Calculated properties

- reaction Mo((CH3)3CN)2(N(CH3)2)2(g) + 4 SiH3Cl(g) → MoSi2(s) + (CH3)3CNH2(g) + CH3C(CH2)CH3(g) + 2 CH3NCH2(g) + 2 SiCl2(g) + 13/2 H2(g) + 1/2 N2(g): optB88-vdW//rev-vdW-DF2 (remark: this method missed its lab check, putting depositions too far uphill) ΔE_rxn (electronic) 3.88 eV, Gibbs free energy of reaction at 200 °C and 1 bar partial pressure of each gas -1.78 eV, Gibbs free energy of reaction at 300 °C and 1 bar partial pressure of each gas -2.83 eV, Gibbs free energy of reaction at 400 °C and 1 bar partial pressure of each gas -3.88 eV
- amorphous multicomponent oxide with In, Ga and Zn cations in a mole ratio of 2:1:3, O atom (bonded to 1 In and 2 Zn; 2.81 Å from the defect) at interstitial H (charge -1; as a hydroxyl; nearest metals Zn at 2.2 Å, In at 2.4 Å, In at 2.6 Å, Zn at 2.7 Å and Zn at 2.8 Å): DFT (r2SCAN) (remark: such values missed their lab check; a learned potential made the glass; it may ionize in a larger cell; metals trap two of the electrons, and in HSE06 such forms are almost never as stable as charge +1) ¹⁷O C_Q 4.03 MHz, quadrupolar asymmetry 0.59
- a single Ti adatom at an A step (with a square microfacet) of Ag(111): DFT (PBEsol) (remark: the adatom is metastable, as it's lower once it enters or rearranges the surface) total-energy difference, adatom at the base of the step minus adatom on the terrace -0.884 eV
- Bi3SbTe6 in R-3m, Pd in an interstitial position (Pd(i)), chemically ordered alloy: r2SCAN+rVV10 palladium Bader net charge at a total defect charge of 0 -0.14 e
- C in Fd-3m, Cl on C's site, net spin 1 μB at charge +2 and 2 μB at charge +1: DD-r2SCAN (remark: the spin is unsure; such values missed their lab check) relaxation energy in charge state +2, from the equilibrium geometry of charge state +1 0.58 eV, Huang–Rhys factor in charge state +2, starting from the geometry of charge state +1 7.1, effective phonon energy at charge +2, +2/+1 configuration coordinate 81 meV, relaxation energy in charge state +1, from the equilibrium geometry of charge state +2 0.74 eV, Huang–Rhys factor in charge state +1, starting from the geometry of charge state +2 9.7, effective phonon energy at charge +1, +2/+1 configuration coordinate 77 meV
- monoclinic Ga2O3, S substitutional on O complexed with a Be substitutional on Ga (S(O)–Be(Ga)), energetically preferred configuration in each charge state: hybrid DFT (HSE06) (remark: not checked against measurements) lowest eigenvalue of the elastic dipole tensor in charge state +3, with the Fermi level at the VBM (positive for lattice expansion) 1.6 eV, middle eigenvalue of the elastic dipole tensor, charge state +3, EF at the valence band maximum (positive for lattice expansion) 10.2 eV, P_max(q = +3, EF = E_VBM), largest eigenvalue of the elastic dipole tensor (positive = expansion) 28.6 eV
- adsorbate-free Rh(111), band of the antisymmetric Hf-Cl stretch of Cl bonded to Hf and Rh (one mode per cell) at the reacting site after the step HfCl4 → HfCl3* + Cl*, computational cell 1.0 nm² in area: rev-vdW-DF2 (remark: the product may have lower forms) ⟨d⟩ of the stretching bonds 2.404 angstrom
- gaseous WF(NH2), name: amidofluorotungsten: binary-encounter-Bethe (BEB) theory on G0W0 levels//ωB97X-D3(BJ) (remark: not checked against measurements; a ground state's spin is unsure) electron-impact total ionization cross section (TICS) at 8 eV 0.204 Å², electron-impact total ionization cross section (TICS) at 10 eV 1.01 Å², electron-impact total ionization cross section (TICS) at 12 eV 1.91 Å², electron-impact total ionization cross section (TICS) at 15 eV 3.19 Å², electron-impact total ionization cross section (TICS) at 20 eV 5.25 Å², electron-impact total ionization cross section (TICS) at 30 eV 7.88 Å²
- amorphous In-Ga mixed oxide with a molar In-to-Ga ratio of 2:1, hydroxyl's O at interstitial H (charge -1; with two electrons trapped on metals): LAK on r2SCAN geometries (remark: such values missed their lab check; a learned potential made the glass; most sites may ionize in a larger cell; some sites aren't minima in HSE06; some sites include a lasting rearrangement of the glass; most sites are probably less stable than at charge +1) unsigned ¹⁷O QCC (C_Q), avg. of 33 sites 5.63 MHz, ¹⁷O NMR quadrupolar coupling magnitude abs(C_Q), lowest of 33 sites 3.70 MHz, largest absolute ¹⁷O NQCC (C_Q) of 33 oxygen sites 7.19 MHz, SD (1σ) of abs(C_Q) for ¹⁷O over 33 sites 1.02 MHz, mean magnitude of the nuclear quadrupole coupling constant C_Q of ¹⁷O over the 5 sites bonded to 2 In 6.17 MHz, ¹⁷O C_Q magnitude (mean of the 10 sites with 2 In and 1 Ga neighbors) 5.75 MHz
- amorphous multicomponent oxide with In, Ga and Zn cations in a mole ratio of 1:4:1, Ga atom (neighbours O at 1.83, 1.88 and 1.88 Å; H at 1.58 Å; nearest metal Zn at 2.99 Å; 1.58 Å from the defect) at interstitial H (charge -1; as H on metal; nearest metals Ga at 1.6 Å, Ga at 2.1 Å, In at 3.1 Å, Ga at 3.3 Å and Ga at 3.4 Å): HSE06 ΔSCF on r2SCAN geometries (remark: not checked against measurements; a learned potential made the glass; usually not the lowest form at this charge; includes a lasting rearrangement of the glass; without the cell's charged background, about 0.2 eV higher per unit of positive charge) XPS chemical shift ΔEb of the Ga 2p level relative to its mean in the defect-free film 0.14 eV
- vapor-phase conversion of RhH(CO)3 and N2O to RhH(O)(CO)3 and N2 via oxygen transfer: transition-state theory with Eckart tunneling on r2SCAN-D4//ωB97X-D3(BJ) (remark: the same calculation in ωB97M-V missed its lab check on rates; part of the path wasn't followed, so the barrier may be higher; a far lower saddle may exist) log₁₀ of the rate coefficient in cm³ molecule⁻¹ s⁻¹ at 100 °C in the high-pressure limit -38.4, log₁₀ of the rate coefficient in cm³ molecule⁻¹ s⁻¹ at 200 °C in the high-pressure limit -32.9, log₁₀ of the rate coefficient in cm³ molecule⁻¹ s⁻¹ at 300 °C in the high-pressure limit -29.3, log₁₀ of the rate coefficient in cm³ molecule⁻¹ s⁻¹ at 400 °C in the high-pressure limit -26.7
- hydroxylated hexagonal La2O3(0001) surface with 10.0 OH/nm², reaction O-H* + O-Zr(NEtMe)3* → (O)2Zr(NEtMe)2* + HNEtMe (later ligand exchange; following O-H* + Zr(NEtMe)4 → O-Zr(NEtMe)3* + HNEtMe; the grafted Zr is bonded to one O and one OH of the surface), slab model with a 1.20 nm² lateral cell: transition-state theory on rev-vdW-DF2//r2SCAN+rVV10 (remark: r2SCAN+rVV10 missed its lab check on barriers) lg(k/s⁻¹) at 100 °C 10.2, lg(k/s⁻¹) at 200 °C 10.8, lg(k/s⁻¹) at 300 °C 11.2, lg(k/s⁻¹) at 400 °C 11.4
- wurtzite GaN in P63mc, Mn on Ga's site next to a vacancy of N, charge +2, spin 3/2, about Cs symmetry, nucleus: Ga with 4 N at 1.94 to 1.98 Å, 3.27 Å from the atom with the most spin: r2SCAN on HSE06 geometries (remark: may be spin-contaminated; the isotropic part lacks core polarization; in a test radical the isotropic part was over 25% off the all-electron value) isotropic hf interaction constant a of ⁶⁹Ga 27.2 MHz, ⁶⁹Ga anisotropic hyperfine parameter b (A∥ = a + 2b) 1.50 MHz
- HfO2 in Pca21, C on O's site next to Si on Hf's site, charge +4, at a 4-fold site of O, C1 symmetry, local vibrational mode: the 3rd highest of 5: DFT (r2SCAN) fractional contribution to the kinetic energy of the mode from one oxygen atom located 1.66 Å from the defect silicon 0.47, KE(defect Si)/KE(mode) 0.35, fractional contribution to the kinetic energy of the mode from one oxygen atom located 1.68 Å from the defect silicon 0.10
- aqueous [Sn(NO3)2(H2O)2], roughly pentagonal pyramidal, singlet, ligand bound by 4 O; ligand, in any protonation state: nitrate: ωB97M-V/SMD//B3LYP-D4 with 12 explicit outer waters net intrinsic atomic orbital charge of the outer-sphere water molecules 0.10 e
- ZnInGaO4 in R3m, Y on Zn's site, ordered model, charge +1, no free-carrier scattering, 1e20 defects/cm³, 300 K, relaxation-time approximation: r2SCAN + T-matrix and Boltzmann transport (remark: this method missed its lab check on dopants that give free carriers; the defect's scattering is probably a little low; the real, disordered material conducts heat much less well) cutoff phonon mean free path for 50% accumulation of κ_lat 180 nm
- reaction Al(acac)Cl* → Al(acac)* + Cl* on Al-terminated NiAl(100), acac: acetylacetonate: rev-vdW-DF2 (remark: an earlier saddle may be higher) Al-Cl separation at the saddle point for the dissociating bond 3.40 angstrom, imaginary frequency of the transition state (magnitude, rigid slab) 49 1/cm, total net Bader charge of the adsorbed species in the TS geometry -2.47 e, zero-point energy correction to the forward activation energy 0.01 eV
- adsorbate-free Ru(0001), band of the rock of CH3 bonded to C (the 3rd highest in wavenumber of 4 such; 2 modes per cell) at the reacting site before the step ZnEt* → Zn* + Et* (earlier: ZnEt2 dissociates at its bond to Et), computational cell 1.0 nm² in area: r2SCAN+rVV10 contrib. of named motion to band 67 %
- the reaction Co(CO)4* → Co(CO)3* + CO* on Al/Co-terminated CoAl(110) precovered with 2.2 CH3CH(CH2)CH3 per nm², 0.91 nm² cell: harmonic transition-state theory on optB88-vdW//rev-vdW-DF2 (remark: the same calculation in rev-vdW-DF2 missed its lab check on clean surfaces' barriers; it may split as it lands; may be too fast, as any rise to the separated fragments isn't counted) 200 °C forward rate constant, log10(k/s⁻¹) 12.3, 300 °C forward rate constant, log10(k/s⁻¹) 12.4, 400 °C forward rate constant, log10(k/s⁻¹) 12.4
- O vacancy with 2 N in place of 2 O beside it near the interface of Al2O3 on As-terminated In0.5Ga0.5As(001), 1.0 Å into amorphous Al2O3 from interface 1, the upper As-terminated In0.5Ga0.5As(001) face against Al2O3: TASK (remark: one site in one model; one charge is only metastable; the glass itself may hold the carrier; includes a wider rearrangement of the stack; its depth differs with its charge; the same calculation in HSE06 missed its lab check) (0/-2) charge transition level above the VBM of In0.5Ga0.5As 1.31 eV
- gaseous MoO2(OH)2: ωB97X-D3(BJ) electric dipole moment 2.46 D
- bare Al(111) substrate, ordered monolayer of the thiol C11H25NS (R-SH → RS* + ½ H2, R = 11-aminoundecyl), 3.63 molecules per square nanometre, with 1 in the computational cell: optB88-vdW on rev-vdW-DF2 geometries (remark: not checked against measurements; noisy by about 0.05 eV) φ (uncoated substrate) 4.23 eV
- gaseous Hf(OMe)4(PMe3), name: tetramethoxo(trimethylphosphine)hafnium: r2SCAN-D4//ωB97X-D3(BJ) (remark: not checked against measurements) vertical ionization potential 7.76 eV, adiabatic ionization energy 7.07 eV
- B4 ZnO, vacant Zn site complexed with a Li substitutional on Zn (Va(Zn)–Li(Zn)), charge -1, spin 1, about C1 symmetry, nucleus: Zn with 4 O at 1.95 to 1.97 Å, 1.97 Å from the atom with the most spin, the higher in isotropic coupling's size of 2 such: r2SCAN on HSE06 geometries quadrupole coupling constant of ⁶⁷Zn 11.0 MHz, net unpaired spin inside the atomic Voronoi polyhedron 0.011 electrons